DFT results

crystal  space group  system  theory  separation of the germanium–beryllium neighbours most extended by the load at 12.5% applied tensile strain [Å]  separation of the germanium–beryllium neighbours most extended by the load at 15% applied tensile strain [Å]  separation of the germanium–beryllium neighbours most extended by the load at 17.5% applied tensile strain [Å]  separation of the germanium–beryllium neighbours most extended by the load at 20% applied tensile strain [Å]  separation of the germanium–beryllium neighbours most extended by the load at 21.1% applied tensile strain [Å]  separation of the germanium–beryllium neighbours most extended by the load at 22.5% applied tensile strain [Å]
Ge  Fd-3m  ordered alloy with Be on 1 of 16 Ge sites, neutral Ge15Be cell of symmetry R3m, in tension along [111], other stresses relaxed  DFT (r2SCAN)  2.424  2.486  2.554  2.639  2.706  2.758